DFT results

Calculations on ZnIn2O4 (R3m, no. 160) with rVV10 yield a lowest optical phonon at the zone centre (negative if imaginary) of 70.87 cm⁻¹.
Experimentally, HgWO4 (C2/c) has a formation enthalpy of -937 kJ/mol (298 K). Calculations on HgWO4 (C2/c, no. 15) with DFT-r2SCAN yield a formation energy of -1.71 eV per atom.